Simulation summary

| compound | symmetry | system | functional | result | measured |
|---|---|---|---|---|---|
| cubic PtSiS | P213, cubic | temperature: 300 | r2SCAN+rVV10 | maximum directional lattice thermal conductivity at room temperature from the Boltzmann transport equation with r2SCAN 44.53 W m⁻¹ K⁻¹; mean κ_lat at room temperature with no phonon–isotope scattering (r2SCAN phonon BTE) 45.73 W m⁻¹ K⁻¹; four-phonon contribution to the total scattering rate of heat-carrying phonons at room temperature (BTE, r2SCAN) 3.8 %; phonon MFP at 50% of cumulative κ_L at room temperature from the Boltzmann transport equation with r2SCAN 267.7 nm; a-axis lattice thermal conductivity at room temperature (r2SCAN, phonon BTE) 44.53 W m⁻¹ K⁻¹; κ_L along b at room temperature (r2SCAN, phonon BTE) 44.53 W m⁻¹ K⁻¹ | - |
| DyHS | P63/mmc | - | r2SCAN+rVV10 with independent particles and HSE06's gap, at long wavelengths | independent-particle birefringence Δn in the long-wavelength limit 0.065; zero-frequency IPA refractive index n(0) 2.62 | - |
| BF3 | P63/m | - | rev-vdW-DF2 | ρ 2.05 g/cm³; decomposition energy (negative if stable) 6 meV atom⁻¹ | BF3 (phase not stated): density 1.87 g/cm³ (143 K, solid, relative density) |
| ScTe | P-6m2 | - | DFT (r2SCAN) | ρ 5.58 g/cm³; decomposition energy (negative if stable) 60 meV atom⁻¹; cohesive energy 4.42 eV/atom; electronic density of states at the Fermi level N(E_F) 0.32 per eV per atom | ScTe (hexagonal, P63/mmc): density 5.65 g/cm³ (298 K) |
| MgO | Fm-3m | temperature: 300 | r2SCAN+rVV10 | c-axis phonon thermal conductivity κ_ph at room temperature (Boltzmann transport equation, r²SCAN meta-GGA) 62.66 W m⁻¹ K⁻¹ | thermal conductivity 42 W/(m K) (ceramic, 293 K, commercial material) |
| MgAl3GeN5 | P21 | (102) surface | DFT (PBEsol) | specific surface energy 2.0 J/m^2 | - |
| rhombohedral LaSiO | R-3m, rhombohedral | - | DFT (r2SCAN) | calculated band gap 0.6 eV | - |
| orthorhombic WReIrB6 | Ama2, orthorhombic | - | DFT (r2SCAN) | net magnetization 0.0 μB per atom | - |
| orthorhombic InAsS | Pnma, orthorhombic | - | r2SCAN+rVV10 | ρ 5.04 g/cm³; decomposition energy (negative if stable) 19 meV atom⁻¹; cohesive energy 3.42 eV/atom | - |
| MgBeS2 | Pca21 | - | DFT (r2SCAN) | V/N 18 Å^3/atom | - |
| SrIrO3 | Cmcm | - | hybrid DFT (HSE06) | formation enthalpy -1.7 eV/atom | - |
| orthorhombic Sc3HfN4 | Cmmm, orthorhombic | spin-orbit: if heavy | the Boltzmann equation for a metal (r2SCAN, scaled by Ziman's formula, with PBEsol's spin-orbit correction) | r2SCAN Ziman electron-phonon resistivity at 77 K, SOC-corrected where applicable 0.43 μΩ-cm | - |
| rhombohedral Ca2Hf3O8 | R-3m, rhombohedral | - | DFT (r2SCAN) | bulk modulus 125 GPa | - |
| trigonal BaMg2Bi2 | P-3m1, trigonal | - | r2SCAN+rVV10 | formation enthalpy -0.8 eV/atom | - |
| monoclinic Mn3RhPd2 | C2/m, monoclinic | (11-2) surface plane | DFT (r2SCAN) | specific surface energy 1.7 J/m^2 | - |
| monoclinic RuAs4 | P21/c, monoclinic | - | hybrid DFT (HSE06) | calculated band gap 0.7 eV | - |
| trigonal InSnTaO6 | P321, trigonal | - | DFT (r2SCAN) | ρ 7.74 g/cm³; decomposition energy (negative if stable) 53 meV atom⁻¹; cohesive energy 5.73 eV/atom | - |
| wulfenite (lead molybdate) | I41/a, tetragonal | temperature: 300 | r2SCAN+U | lattice thermal conductivity along the most conductive direction at room temperature (BTE, r2SCAN+U) 1.40 W m⁻¹ K⁻¹; average lattice thermal conductivity of the isotopically pure crystal at room temperature (BTE, r2SCAN+U) 1.33 W m⁻¹ K⁻¹; r2SCAN+U BTE 4ph share of heat-carrying phonon scattering at room temperature 18.8 %; phonon mean free path at 50% cumulative lattice thermal conductivity at room temperature (BTE, r2SCAN+U) 3.5 nm; κ_ph,a (300 K, r2SCAN+U BTE) 1.40 W m⁻¹ K⁻¹; κ_lat,b (300 K, BTE, r²SCAN+U) 1.40 W m⁻¹ K⁻¹ | thermal conductivity 1.5 W/(m K) (same along a and c) |
| tetragonal zinc metaborate | I-4, tetragonal | temperature: 300, grain: 20, mass of: Zn, mass: 24.3 | Boltzmann equation in the hybrid HSE06, with Zn's mass set to 24.3 | relative coherence contribution to the lattice thermal conductivity at room temperature (BTE, HSE06, mass of one element modified) 0.51 %; HSE06-BTE ratio of four-phonon to total scattering for heat-conducting modes at room temperature, with the mass of one atomic species altered 3.7 %; Λ_50% of κ_L accumulation (300 K, BTE, HSE06, one element's mass changed) 166.3 nm; κ_lat(300 K) along the a axis from the BTE with HSE06 force constants and mass substitution on one element 42.04 W m⁻¹ K⁻¹; lattice thermal conductivity along the b axis at room temperature from the Boltzmann transport equation in HSE06 with the atomic mass of one element changed 42.04 W m⁻¹ K⁻¹; c-axis lattice thermal conductivity κ_l at room temperature from Boltzmann transport with the HSE06 hybrid functional and a modified mass for one element 42.93 W m⁻¹ K⁻¹ | - |
| Ti3BeB5 | P-62m | - | DFT (r2SCAN) | net magnetization 0.0 μB per atom | - |
| SrLaTiMoO6 | Pc | - | r2SCAN+U | ρ 6.11 g/cm³; decomposition energy (negative if stable) 3 meV atom⁻¹ | - |
| triclinic Cs3(P2O2F10)(PF6) | P-1, triclinic | (010) surface plane | r2SCAN+rVV10 | specific surface energy 0.2 J/m^2 | - |
| triclinic C10H17 | P-1, triclinic | - | HSE06+D3 | formation enthalpy -0.1 eV/atom | - |
| monoclinic Ag2Ga2Te3Se | C2, monoclinic | - | MPB, on r2SCAN+rVV10 with the gap of HSE06 | minimum waveguide pitch (two guides, λ = 1550 nm) 1204 nm | - |